Relaxed structures from a DFT study of interstitial N at the 30° Shockley partial in C (Fd-3m)

They can include metastable forms and reference structures, such as a clean host or a free molecule. Learned potentials proposed many of the starting structures, and made any amorphous part.

The defect in the dipole's cell (C576N, charge -1), relaxed in r2SCAN:
577
Lattice="13.4648 -12.3769 0.6472 12.7765 12.3769 -0.4994 0 0 10.0687" pbc="T T T"
C 7.857 5.92 -0.178
C 10.811 3.851 -0.057
C 16.611 4.389 -0.066
C 12.257 5.907 -0.055
C 16.605 5.918 -0.081
C 9.331 6.426 -0.111
C 18.05 6.438 -0.123
C 9.346 7.974 -0.096
C 9.4 1.783 -0.024
C 13.766 1.801 0.018
C 10.845 2.309 -0.016
C 15.198 2.323 -0.001
C 15.172 3.863 -0.037
C 12.265 4.367 -0.044
C 13.711 6.421 -0.05
C 13.722 7.96 -0.038
C 10.823 8.483 -0.049
C 15.172 8.471 -0.046
C 10.868 10.027 -0.004
C 15.199 10.01 -0.012
C 12.34 10.543 0.023
C 8.116 -0.293 0.133
C 12.391 -0.263 0.088
C 16.696 -0.237 0.106
C 9.507 0.237 0.077
C 13.819 0.256 0.072
C 8.142 -1.855 0.206
C 16.824 -1.785 0.182
C 18.379 -4.356 0.308
C 6.735 -3.942 0.312
C 6.736 -2.455 0.302
C 5.278 -4.426 0.375
C 19.853 -3.822 0.377
C 19.847 -2.241 0.357
C 3.856 -1.859 0.465
C 21.374 -1.767 0.579
C 3.89 -0.28 0.555
C 2.511 0.251 0.616
C 25.889 -0.265 0.749
C 2.633 1.817 0.736
C 21.5 -0.215 0.809
C 24.469 0.262 0.775
C 4.132 2.319 0.8
C 4.162 3.866 0.861
C 21.659 2.38 0.985
C 21.677 3.907 1.006
C 5.644 4.361 0.975
C 7.121 6.449 1.042
C 20.211 1.922 1.125
C 8.606 3.843 1.138
C 18.769 4.443 1.136
C 18.771 5.948 1.123
C 6.028 -0.436 1.199
C 7.183 1.746 1.153
C 8.637 2.295 1.187
C 17.346 2.358 1.231
C 12.999 3.854 1.227
C 17.334 3.893 1.191
C 10.07 4.363 1.178
C 14.444 4.372 1.22
C 10.063 5.91 1.165
C 14.436 5.909 1.207
C 11.528 6.422 1.196
C 15.882 6.425 1.189
C 11.543 7.966 1.21
C 15.89 7.956 1.194
C 13.006 8.478 1.229
C 18.866 -0.2 1.329
C 11.652 0.25 1.337
C 15.967 0.268 1.334
C 11.588 1.794 1.269
C 15.925 1.818 1.27
C 13.029 2.313 1.263
C 13.044 10.021 1.268
C 14.5 10.537 1.272
C 11.75 -10.547 1.37
C 13.208 -10.03 1.376
C 13.239 -8.487 1.423
C 14.702 -7.975 1.442
C 13.231 -3.862 1.442
C 13.194 -2.32 1.412
C 10.286 -1.817 1.419
C 14.633 -1.801 1.407
C 10.224 -0.273 1.362
C 14.553 -0.255 1.351
C 7.347 0.203 1.35
C 20.2 0.439 1.4
C 10.346 -7.964 1.466
C 10.351 -6.431 1.478
C 14.712 -6.43 1.463
C 11.798 -5.916 1.459
C 16.176 -5.917 1.496
C 11.786 -4.378 1.451
C 16.166 -4.37 1.487
C 8.885 -3.883 1.497
C 17.629 -3.845 1.528
C 8.861 -2.346 1.465
C 17.593 -2.297 1.484
C 6.011 -1.909 1.549
C 19.051 -1.743 1.515
C 19.118 -6.448 1.618
C 7.452 -5.932 1.565
C 7.45 -4.415 1.558
C 20.595 -4.36 1.682
C 4.557 -3.913 1.658
C 4.575 -2.391 1.67
C 22.081 -3.868 1.79
C 22.112 -2.319 1.839
C 4.742 0.215 1.789
C 23.619 -1.822 1.903
C 1.793 -0.271 1.853
C 0.376 0.257 1.885
C 23.744 -0.258 2.012
C 22.357 0.272 2.065
C 4.868 1.767 2.055
C 22.386 1.848 2.182
C 6.386 2.249 2.301
C 6.385 3.826 2.284
C 20.955 4.422 2.294
C 7.857 5.921 2.338
C 19.5 2.451 2.381
C 19.495 3.942 2.368
C 7.858 4.356 2.355
C 16.606 5.92 2.439
C 9.33 6.43 2.402
C 18.052 6.443 2.398
C 9.344 7.982 2.416
C 9.391 1.781 2.497
C 13.768 1.801 2.538
C 18.087 1.854 2.478
C 10.842 2.307 2.503
C 15.2 2.324 2.519
C 10.81 3.849 2.46
C 15.174 3.864 2.483
C 12.264 4.366 2.474
C 16.613 4.39 2.454
C 12.257 5.907 2.461
C 13.712 6.422 2.467
C 13.725 7.962 2.477
C 10.821 8.485 2.466
C 15.178 8.474 2.47
C 10.862 10.028 2.51
C 15.213 10.015 2.502
C 12.336 10.543 2.538
C 13.918 -10.551 2.62
C 15.39 -10.035 2.648
C 12.396 -0.262 2.608
C 16.719 -0.24 2.605
C 9.466 0.239 2.608
C 13.822 0.256 2.593
C 18.119 0.291 2.553
C 11.047 -10.02 2.658
C 11.069 -8.48 2.702
C 15.425 -8.491 2.701
C 12.52 -7.969 2.694
C 12.527 -6.429 2.712
C 13.981 -5.915 2.717
C 9.616 -4.39 2.743
C 13.969 -4.374 2.711
C 11.055 -3.868 2.711
C 15.423 -3.857 2.724
C 11.023 -2.328 2.68
C 15.385 -2.315 2.688
C 8.119 -1.836 2.728
C 12.456 -1.807 2.658
C 16.831 -1.786 2.697
C 8.024 -0.301 2.661
C 16.9 -7.986 2.752
C 8.181 -6.439 2.797
C 16.912 -6.434 2.773
C 9.626 -5.921 2.752
C 18.383 -5.921 2.84
C 18.381 -4.357 2.825
C 6.716 -3.898 2.835
C 6.702 -2.353 2.824
C 5.275 -4.414 2.897
C 19.859 -3.828 2.892
C 19.86 -2.258 2.872
C 3.891 -1.858 2.979
C 21.403 -1.78 3.091
C 3.997 -0.3 3.058
C 2.562 0.247 3.113
C 20.268 0.429 3.199
C 2.646 1.812 3.246
C 25.884 -0.265 3.269
C 21.593 -0.225 3.283
C 24.467 0.262 3.297
C 4.138 2.312 3.312
C 4.166 3.863 3.375
C 21.679 2.39 3.485
C 21.685 3.91 3.52
C 5.646 4.36 3.491
C 20.255 1.899 3.552
C 18.784 4.416 3.648
C 18.779 5.934 3.638
C 7.122 6.449 3.56
C 7.161 1.739 3.681
C 8.63 2.29 3.706
C 17.37 2.344 3.74
C 8.602 3.841 3.656
C 12.999 3.854 3.744
C 17.345 3.882 3.704
C 10.068 4.362 3.694
C 14.444 4.372 3.737
C 10.063 5.908 3.68
C 14.435 5.909 3.724
C 11.529 6.421 3.711
C 15.881 6.425 3.707
C 11.545 7.963 3.724
C 15.888 7.955 3.713
C 13.008 8.477 3.743
C 18.97 -0.202 3.781
C 11.655 0.25 3.846
C 15.996 0.266 3.845
C 11.59 1.794 3.785
C 15.941 1.813 3.783
C 13.03 2.313 3.78
C 13.05 10.019 3.778
C 14.506 10.537 3.782
C 11.752 -10.545 3.889
C 13.209 -10.028 3.895
C 13.24 -8.485 3.941
C 13.197 -2.319 3.929
C 10.287 -1.817 3.931
C 14.639 -1.8 3.924
C 10.23 -0.272 3.87
C 14.568 -0.256 3.866
C 7.271 0.201 3.935
C 10.351 -7.961 3.983
C 14.703 -7.973 3.96
C 10.354 -6.43 3.996
C 14.713 -6.429 3.981
C 11.8 -5.915 3.976
C 16.178 -5.915 4.013
C 11.787 -4.377 3.969
C 16.17 -4.367 4.005
C 8.886 -3.885 4.008
C 13.233 -3.861 3.96
C 17.636 -3.842 4.044
C 8.862 -2.347 3.977
C 17.608 -2.291 3.998
C 19.082 -1.739 4.023
C 19.119 -6.448 4.135
C 7.455 -5.938 4.073
C 7.45 -4.418 4.065
C 20.598 -4.361 4.201
C 4.553 -3.916 4.181
C 4.565 -2.398 4.207
C 5.986 -1.905 4.16
C 22.084 -3.872 4.307
C 22.119 -2.326 4.359
C 23.62 -1.823 4.422
C 1.811 -0.271 4.355
C 4.664 0.221 4.373
C 0.398 0.257 4.385
C 5.973 -0.433 4.523
C 23.727 -0.257 4.533
C 22.296 0.284 4.573
C 4.846 1.777 4.584
C 22.368 1.847 4.699
C 6.379 2.261 4.822
C 6.382 3.83 4.803
C 20.961 4.41 4.811
C 19.538 2.355 4.892
C 19.519 3.895 4.877
C 7.857 4.358 4.873
C 7.857 5.921 4.855
C 9.332 6.426 4.917
C 18.053 6.433 4.911
C 9.35 7.971 4.929
C 9.4 1.783 5.011
C 18.116 1.834 4.989
C 10.844 2.309 5.018
C 15.205 2.321 5.031
C 10.811 3.851 4.977
C 15.176 3.861 4.996
C 12.264 4.367 4.991
C 16.616 4.384 4.967
C 12.256 5.908 4.978
C 16.608 5.915 4.953
C 13.711 6.422 4.984
C 13.722 7.961 4.995
C 10.828 8.479 4.978
C 15.172 8.472 4.988
C 10.879 10.019 5.02
C 15.199 10.011 5.021
C 12.35 10.541 5.048
C 13.926 -10.551 5.132
C 12.392 -0.263 5.122
C 16.764 -0.241 5.105
C 9.506 0.237 5.112
C 13.823 0.255 5.105
C 18.208 0.3 5.057
C 13.77 1.8 5.051
C 11.044 -10.024 5.178
C 15.394 -10.035 5.162
C 11.067 -8.482 5.221
C 15.428 -8.491 5.216
C 12.52 -7.97 5.212
C 12.527 -6.429 5.229
C 13.983 -5.915 5.234
C 13.971 -4.373 5.227
C 11.053 -3.867 5.228
C 15.427 -3.855 5.241
C 11.02 -2.327 5.196
C 15.392 -2.312 5.203
C 8.142 -1.855 5.241
C 12.455 -1.807 5.175
C 16.845 -1.784 5.21
C 8.116 -0.293 5.168
C 16.902 -7.987 5.268
C 8.181 -6.441 5.314
C 16.913 -6.434 5.289
C 9.626 -5.922 5.27
C 9.614 -4.389 5.26
C 18.384 -4.356 5.343
C 6.736 -3.943 5.348
C 6.736 -2.456 5.337
C 18.384 -5.92 5.357
C 5.28 -4.428 5.41
C 19.86 -3.825 5.412
C 19.865 -2.25 5.395
C 3.856 -1.858 5.499
C 21.403 -1.784 5.61
C 3.891 -0.28 5.589
C 2.514 0.252 5.649
C 25.915 -0.266 5.766
C 21.58 -0.241 5.797
C 24.515 0.259 5.788
C 2.634 1.817 5.77
C 4.133 2.319 5.835
C 4.163 3.866 5.896
C 21.677 2.377 6.023
C 21.685 3.902 6.044
C 5.645 4.362 6.01
C 18.779 5.93 6.146
C 7.122 6.451 6.078
C 6.028 -0.436 6.234
C 7.183 1.746 6.188
C 20.248 1.898 6.153
C 8.637 2.296 6.221
C 8.606 3.844 6.172
C 17.346 3.878 6.214
C 10.07 4.364 6.212
C 18.784 4.41 6.155
C 10.064 5.91 6.198
C 14.436 5.908 6.24
C 11.529 6.422 6.23
C 15.883 6.424 6.221
C 11.545 7.965 6.244
C 15.89 7.955 6.228
C 15.997 0.267 6.347
C 11.589 1.794 6.303
C 15.941 1.811 6.291
C 13.031 2.313 6.296
C 17.369 2.341 6.251
C 13 3.854 6.26
C 14.446 4.371 6.252
C 13.007 8.478 6.262
C 13.047 10.021 6.301
C 14.502 10.537 6.306
C 11.763 -10.547 6.402
C 13.214 -10.028 6.41
C 13.198 -2.32 6.444
C 14.639 -1.8 6.437
C 10.224 -0.273 6.396
C 14.569 -0.256 6.37
C 18.913 -0.204 6.351
C 7.347 0.203 6.385
C 11.653 0.25 6.37
C 20.296 0.403 6.399
C 13.242 -8.485 6.458
C 10.351 -7.965 6.503
C 14.704 -7.973 6.477
C 10.353 -6.432 6.514
C 14.714 -6.429 6.498
C 11.8 -5.916 6.493
C 16.178 -5.916 6.53
C 11.787 -4.378 6.486
C 16.17 -4.367 6.522
C 8.885 -3.885 6.531
C 13.233 -3.861 6.476
C 8.86 -2.347 6.499
C 17.606 -2.293 6.518
C 10.286 -1.818 6.453
C 7.454 -5.94 6.597
C 7.45 -4.419 6.592
C 17.635 -3.842 6.563
C 6.011 -1.909 6.583
C 19.074 -1.741 6.553
C 19.119 -6.447 6.653
C 20.599 -4.357 6.721
C 4.558 -3.915 6.691
C 4.575 -2.392 6.704
C 22.095 -3.885 6.816
C 4.742 0.215 6.824
C 22.147 -2.359 6.867
C 23.653 -1.838 6.924
C 1.797 -0.27 6.888
C 0.384 0.257 6.918
C 23.827 -0.271 7.006
C 22.482 0.245 7.024
C 4.867 1.767 7.09
C 22.396 1.825 7.219
C 6.386 2.249 7.336
C 6.385 3.826 7.319
C 20.953 4.412 7.329
C 19.49 2.43 7.433
C 19.496 3.925 7.397
C 7.858 4.357 7.39
C 7.858 5.921 7.374
C 9.332 6.428 7.439
C 18.054 6.435 7.426
C 9.392 1.781 7.531
C 18.08 1.849 7.511
C 10.842 2.307 7.537
C 15.205 2.321 7.546
C 10.81 3.85 7.495
C 15.177 3.861 7.512
C 12.265 4.366 7.508
C 16.617 4.384 7.482
C 12.257 5.908 7.496
C 16.608 5.916 7.468
C 13.712 6.422 7.501
C 9.348 7.975 7.455
C 13.724 7.962 7.512
C 10.825 8.482 7.503
C 15.178 8.474 7.505
C 10.872 10.024 7.547
C 15.212 10.015 7.537
C 12.399 -0.262 7.637
C 16.717 -0.239 7.622
C 9.466 0.239 7.642
C 13.828 0.256 7.619
C 18.109 0.296 7.596
C 13.771 1.8 7.566
C 12.341 10.542 7.576
C 13.921 -10.551 7.655
C 11.05 -10.022 7.698
C 15.391 -10.034 7.683
C 11.069 -8.483 7.739
C 15.426 -8.491 7.736
C 12.52 -7.97 7.729
C 12.527 -6.43 7.747
C 13.97 -4.374 7.744
C 11.055 -3.868 7.745
C 11.023 -2.328 7.713
C 15.386 -2.314 7.719
C 12.457 -1.807 7.69
C 16.832 -1.784 7.727
C 8.024 -0.302 7.695
C 16.901 -7.986 7.787
C 8.18 -6.445 7.831
C 16.912 -6.433 7.808
C 9.625 -5.924 7.786
C 13.982 -5.915 7.751
C 9.616 -4.391 7.777
C 15.423 -3.856 7.758
C 8.119 -1.837 7.762
N 20.561 0.1 7.755
C 18.384 -5.919 7.875
C 5.276 -4.418 7.926
C 18.384 -4.353 7.862
C 6.716 -3.9 7.868
C 19.861 -3.818 7.936
C 6.702 -2.355 7.858
C 19.875 -2.228 7.923
C 3.89 -1.858 8.014
C 21.49 -1.845 8.127
C 3.996 -0.3 8.095
C 21.768 -0.329 8.173
C 2.559 0.247 8.15
C 25.892 -0.265 8.309
C 24.481 0.259 8.331
C 2.645 1.812 8.282
C 4.137 2.311 8.347
C 4.165 3.863 8.41
C 21.639 2.369 8.547
C 5.645 4.36 8.526
C 21.673 3.899 8.557
C 7.122 6.449 8.596
C 7.161 1.739 8.715
C 20.143 1.97 8.726
C 8.63 2.289 8.74
C 8.603 3.841 8.69
C 17.339 3.884 8.738
C 10.069 4.362 8.73
C 18.774 4.423 8.683
C 10.063 5.909 8.717
C 18.775 5.936 8.668
C 11.528 6.422 8.748
C 15.882 6.423 8.739
C 15.888 7.953 8.746
C 11.591 1.794 8.818
C 15.932 1.815 8.816
C 13.031 2.313 8.812
C 17.355 2.349 8.778
C 13 3.854 8.777
C 14.445 4.371 8.769
C 14.436 5.908 8.757
C 11.544 7.965 8.762
C 13.007 8.478 8.78
C 13.047 10.02 8.818
C 14.503 10.537 8.821
C 11.754 -10.548 8.926
C 13.209 -10.029 8.931
C 10.232 -0.272 8.903
C 14.561 -0.255 8.895
C 18.778 -0.157 8.941
C 11.657 0.25 8.879
C 15.98 0.269 8.877
C 19.995 0.558 8.89
C 13.239 -8.486 8.976
C 10.344 -7.968 9.019
C 14.702 -7.973 8.995
C 10.35 -6.433 9.031
C 14.712 -6.43 9.015
C 11.798 -5.917 9.011
C 16.176 -5.916 9.047
C 11.786 -4.379 9.003
C 16.167 -4.368 9.039
C 8.886 -3.885 9.042
C 13.231 -3.861 8.994
C 8.862 -2.347 9.01
C 13.196 -2.32 8.962
C 17.597 -2.291 9.034
C 10.288 -1.817 8.964
C 14.636 -1.8 8.956
C 7.271 0.201 8.969
C 7.453 -5.938 9.106
C 7.45 -4.419 9.098
C 17.63 -3.841 9.079
C 19.057 -1.715 9.08
C 19.119 -6.448 9.17
C 20.597 -4.36 9.24
C 4.553 -3.918 9.213
C 4.565 -2.399 9.24
C 5.986 -1.906 9.194
C 22.088 -3.88 9.355
C 22.136 -2.341 9.407
C 1.804 -0.272 9.396
C 4.663 0.22 9.408
C 0.387 0.257 9.428
C 23.623 -1.825 9.465
C 5.973 -0.433 9.557
C 23.717 -0.257 9.575
C 22.272 0.281 9.596
C 4.846 1.777 9.619
C 22.351 1.836 9.735
C 6.382 3.829 9.837
C 6.378 2.261 9.856
C 19.485 3.945 9.943
C 7.857 4.357 9.907
C 20.948 4.42 9.851
C 19.473 2.449 9.981
C 18.065 1.86 10.053
C 13.922 -10.552 10.17
C 11.033 -10.028 10.212
C 15.392 -10.036 10.198
C 12.517 -7.972 10.246
C 11.02 -2.327 10.231
C 15.382 -2.315 10.239
C 12.454 -1.807 10.209
C 18.08 0.304 10.15
C 11.062 -8.486 10.254
C 15.426 -8.492 10.251
C 16.901 -7.988 10.303
C 8.178 -6.436 10.349
C 12.525 -6.431 10.263
C 16.912 -6.435 10.323
C 9.623 -5.921 10.304
C 13.98 -5.916 10.268
C 9.613 -4.388 10.294
C 13.968 -4.375 10.262
C 11.053 -3.867 10.262
C 15.421 -3.857 10.275
C 18.382 -5.921 10.391
